Computed values

| formula | case | functional | remark | result |
|---|---|---|---|---|
| BuOH adsorbed on amorphous SiO2 with 4.1 F per nm² | adsorbed as the whole molecule, 0.69 per square nanometre | r2SCAN+rVV10 | one small patch, and a learned potential made the glass; the surface is metastable, as it has a lower form | deformation energy of the surface 0.03 eV; E_def(adsorbate) 0.05 eV; adsorbate-surface interaction energy relative to the deformed fragments -0.74 eV; dispersion component of the adsorption energy from the nonlocal correlation functional -0.44 eV |
| HF on the hydroxylated (001) facet of monoclinic-phase HfO2 bearing 7.6 bridging OH nm⁻² | adsorbed as the whole molecule, 0.95 per square nanometre | r2SCAN+rVV10 | at best metastable, as a reacted form is lower in r2SCAN+rVV10 | deformation energy of the surface 0.47 eV; E_def(adsorbate) 0.19 eV; adsorbate-surface interaction energy relative to the deformed fragments -1.45 eV; dispersion component of the adsorption energy from the nonlocal correlation functional -0.12 eV; ΔZPE of adsorption 0.07 eV; ω_max of the adsorbate (harmonic) 2404 cm-1 |